{"compound": "CaGaF5", "space_group": "C2/c", "method": "r2SCAN", "elastic constant C11 [GPa]": 192, "elastic constant C12 [GPa]": 24.8, "elastic constant C13 [GPa]": 62.8, "elastic constant C22 [GPa]": 148, "elastic constant C23 [GPa]": 55.9, "elastic constant C33 [GPa]": 124}